Relaxed structures from a DFT study of the reaction TiCpCl3* → TiCpCl2* + Cl* on Al-terminated Al3Ti(110) precovered with 5.0 C2H5 per nm²

They can include metastable forms and reference structures, such as a clean host or a free molecule. Learned potentials proposed many of the starting structures, and made any amorphous part.

A slab (Al66C14H35Ti18), relaxed in rev-vdW-DF2 with the first 48 atoms held:
133
Lattice="10.842 0 0 -2.7105 12.9145 0 0 0 30" pbc="T T F"
Al 1.355 2.152 6
Al 4.066 2.152 6
Al 6.776 2.152 6
Al 9.487 2.152 6
Al -1.355 6.457 6
Al 1.355 6.457 6
Al 4.066 6.457 6
Al 6.776 6.457 6
Al -1.355 10.762 6
Al 1.355 10.762 6
Al 4.066 10.762 6
Al 6.776 10.762 6
Al 0 0 7.355
Ti 2.711 0 7.355
Al 5.421 0 7.355
Ti 8.132 0 7.355
Ti 0 4.305 7.355
Al 2.71 4.305 7.355
Ti 5.421 4.305 7.355
Al 8.132 4.305 7.355
Al 0 8.61 7.355
Ti 2.711 8.61 7.355
Al 5.421 8.61 7.355
Ti 8.131 8.61 7.355
Al 1.355 2.152 8.71
Al 4.066 2.152 8.71
Al 6.776 2.152 8.71
Al 9.487 2.152 8.71
Al -1.355 6.457 8.71
Al 1.355 6.457 8.71
Al 4.066 6.457 8.71
Al 6.776 6.457 8.71
Al -1.355 10.762 8.71
Al 1.355 10.762 8.71
Al 4.066 10.762 8.71
Al 6.776 10.762 8.71
Ti 0 0 10.066
Al 2.711 0 10.066
Ti 5.421 0 10.066
Al 8.132 0 10.066
Al 0 4.305 10.066
Ti 2.71 4.305 10.066
Al 5.421 4.305 10.066
Ti 8.132 4.305 10.066
Ti 0 8.61 10.066
Al 2.711 8.61 10.066
Ti 5.421 8.61 10.066
Al 8.131 8.61 10.066
Al 1.353 2.152 11.327
Al 6.771 2.157 11.323
Al 1.382 6.454 11.349
Al -1.365 10.762 11.287
Al 4.08 6.461 11.352
Al 4.052 10.754 11.442
Al 4.071 2.144 11.486
Al 9.471 2.173 11.477
Al -1.329 6.454 11.456
Al 6.786 6.475 11.46
Al 1.328 10.747 11.473
Al 6.779 10.781 11.459
Ti 2.663 0.003 12.733
Ti 8.097 0.011 12.748
Ti 0.05 4.299 12.735
Ti 5.435 4.33 12.742
Ti 2.719 8.593 12.72
Ti 8.16 8.622 12.743
Al 10.795 0.051 12.913
Al 5.449 8.676 12.947
Al 2.751 4.259 12.952
Al 8.161 4.392 12.999
Al 0.013 8.571 12.956
Al 2.664 12.853 13.058
Al 1.353 2.161 13.929
Al 6.763 2.168 13.908
Al -1.362 10.756 13.85
Al 1.427 6.475 13.959
Al 4.067 6.459 13.966
Al 4.05 2.154 14.323
Al 9.48 2.158 14.33
Al -1.293 6.454 14.302
Al 6.768 6.585 14.305
Al 1.301 10.745 14.282
Al 4.051 10.729 14.258
Al 6.807 10.871 14.29
H 8.216 12.014 16.071
H -0.428 5.015 16.198
H -0.074 9.748 16.195
C 4.232 10.184 16.219
C 0.746 10.487 16.225
C 7.391 11.288 16.199
C 4.019 2.333 16.342
C -0.966 5.977 16.257
C 6.467 6.765 16.307
H 5.228 9.72 16.306
C 9.459 2.154 16.356
H 5.637 7.485 16.424
H 3.515 9.356 16.357
H -0.501 12.279 16.432
H 3.751 3.386 16.543
H 5.242 4.988 16.644
H 8.57 9.489 16.629
H 8.862 1.28 16.668
H 3.188 1.722 16.728
H 6.164 2.596 16.704
H 8.877 3.046 16.65
H 8.902 5.75 16.717
H 0.787 7.241 16.684
H 7.355 7.257 16.735
H 6.577 11.866 16.664
H 5.618 0.918 16.826
H 0.571 1.259 16.79
H 0.581 3.035 16.786
H 1.566 9.981 16.759
C 5.328 1.958 17.037
H 6.963 4.731 16.951
C 6.149 5.467 17.046
C 0.297 11.743 16.973
C -0.022 2.151 17.056
C -0.187 6.963 17.128
C 7.833 10.149 17.117
H 4.627 12.169 17.077
H 1.12 12.46 17.098
H -0.741 7.901 17.279
C 4.049 11.256 17.291
H 6.988 9.51 17.413
H 2.999 11.563 17.379
H 8.294 10.529 18.044
H -0.09 11.506 17.979
H 5.267 2.063 18.135
H 5.984 5.632 18.125
H 0.025 6.542 18.126
H -0.119 2.151 18.155
H 4.367 10.897 18.286
